Task: estimate the r2SCAN result for Hf4WC5 (hafnium tungsten carbide) in P63/mmc.
Answer: net magnetic moment μ 0.00 μB per atom

Task: estimate the HSE06 result for CaMg2Mn2(CN2)5 in P-1.
Answer: computed minimum direct energy gap 4.07 eV

Task: estimate the r²SCAN+rVV10 result for BaBe2As2 (barium beryllium arsenide) in I4/mcm.
Answer: volumetric mass density 4.36 g/cm3, decomposition energy ΔE_d (compound minus competing phases) 80 meV per atom and energy of cohesion 3.94 eV per atom

Q: What does r2SCAN give for the (011) surface of Ni5CuB6 (nickel copper boride) in Amm2 (slab: large)?
A: The r²SCAN adsorption energy of H is -0.46 eV, the r²SCAN adsorption energy of Cl is -0.93 eV and the E_ads(H) − E_ads(Cl) (r2SCAN) is 0.47 eV.

Q: What does r²SCAN+rVV10 give for Cs2LiW2NSe6 in P-421m?
A: The net magnetic moment μ is 0.00 μB per atom.

Q: What does r2SCAN give for the Ta-Ir-Ga compound Ta20Ir3Ga7 in Pm?
A: The volumetric mass density is 15.57 g/cm3, the energy of cohesion is 7.04 eV per atom and the density of states at the Fermi energy is 0.78 per eV per atom.

Task: estimate the DD-r²SCANH with spin-orbit coupling result for Na2AuAs (sodium gold arsenide) in Cmcm.
Answer: offset of the lowest direct gap above the band gap computed with DD-r²SCANH 0.16 eV

Task: estimate the HSE06 result for Cu4Si4As4SeS3 in R3m.
Answer: computed fundamental gap including spin–orbit effects 0.85 eV, volumetric mass density 4.44 g/cm3 and decomposition energy ΔE_d (compound minus competing phases) 8 meV per atom

Q: What does r2SCAN give for CrGe2 in P6222?
A: The volumetric mass density is 7.10 g/cm3, the decomposition energy ΔE_d (compound minus competing phases) is 187 meV per atom, the energy of cohesion is 3.56 eV per atom and the density of states at the Fermi energy is 0.45 per eV per atom.

Q: What does r2SCAN give for a (0001)-oriented PdTi8As4Te8 surface in P3m1?
A: The surface energy σ is 0.18 J m⁻².

Q: What does r²SCAN+rVV10 give for BaPb2S3 (barium lead sulfide) in Immm?
A: The computed band gap is 1.86 eV.

Q: What does r2SCAN give for Y2Pt2O7 in Fd-3m?
A: The V/N is 12.0 A^3/atom.

Q: What does r2SCAN give for Cs2NiPd29S4 in P1?
A: The decomposition energy ΔE_d (compound minus competing phases) is 69 meV per atom and the density of states at the Fermi energy is 1.01 per eV per atom.

Task: estimate the RPBE result for a (021)-oriented La3Ge2Si surface in Cmcm.
Answer: RPBE adsorption energy of N -1.23 eV

Task: estimate the r2SCAN result for silicon diselenide in I41/acd.
Answer: volumetric mass density 3.69 g/cm3 and energy of cohesion 3.75 eV per atom
Measurements on SiSe2 (Ibam) find a density of 3.65 g/cm³. Measurements on SiSe2 (phase not stated) find a cohesive energy of 3.61 eV per atom (heats of formation).

Task: estimate the PBEsol result for Pa4ZrN5 in I4/m.
Answer: formation energy -1.78 eV per atom

Task: estimate the HSE06+D3 result for caesium sulfide in P63/mmc.
Answer: formation energy -1.04 eV per atom
Experimentally, Cs2S (Pnma) has a formation enthalpy of -360 kJ/mol (298 K).

Task: estimate the r2SCAN result for the (100) surface of Fe-Pd-Pt-Al compound Fe2Pd2PtAl in P2/m.
Answer: surface energy σ 1.81 J m⁻²

Q: What does r²SCAN+U give for Cs9K3Mn2W4O24 in P-1?
A: The modulus of rigidity is 12 GPa and the E is 32 GPa.

Task: estimate the r2SCAN result for CaGdSc4O8 in Pmn21.
Answer: compression modulus 164 GPa

Q: What does r²SCAN+rVV10 give for Rb9NaCu2O6 (rubidium sodium copper oxide) in C2/m?
A: The V/N is 23.2 A^3/atom.

Task: estimate the r2SCAN result for copper(I) perrhenate in Fd-3m.
Answer: volumetric mass density 6.54 g/cm3 and energy of cohesion 5.19 eV per atom
Experimentally, CuReO4 (phase not stated) has a density of 5.7 g/cm³.

Task: estimate the r2SCAN result for TiB31CN31 in R3m.
Answer: computed band gap 3.30 eV

Task: estimate the r2SCAN result for the (100) surface of Ba3TiO5 in I4/mcm.
Answer: surface energy σ 0.68 J m⁻²

Task: estimate the G₀W₀@r²SCAN, with the vacuum from r²SCAN result for the (100) surface of Ba3CaO4 (barium calcium oxide) in Amm2 (remark: from the mean of two faces 0.8 eV apart; the crystal distorts in a learned potential).
Answer: G0W0 electron affinity of the most stable surface -0.09 eV and ionisation potential of the most stable crystal face from one-shot GW 4.28 eV

Task: estimate the r²SCAN+rVV10 result for the K-Ag compound KAg in Pm-3m.
Answer: formation energy 0.20 eV per atom

Task: estimate the HSE06 result for gallium(III) oxide in C2/m.
Answer: computed band gap 3.43 eV
Experiment gives Ga2O3 (β) a band gap of 4.6 eV (bulk sample, REELS).

Q: What does r²SCAN+rVV10 give for Cd14SnSe16 in Cm?
A: The compression modulus is 43 GPa.

Q: What does r2SCAN give for Li2BaSnSe4 (lithium barium tin selenide) in I-42m?
A: The formation energy is -1.37 eV per atom.

Q: What does DD-RSH-CAM give for monticellite (CaMgSiO4) in Pnma?
A: The computed band gap is 8.89 eV.

Task: estimate the r2SCAN result for the Sc-Zr-Ta-Os compound Sc5Zr2Ta3Os10 in R3m.
Answer: formation energy -0.59 eV per atom

Task: estimate the r2SCAN result for CsTi15N18 (cesium titanium nitride) in P-31m.
Answer: net magnetic moment μ 0.00 μB per atom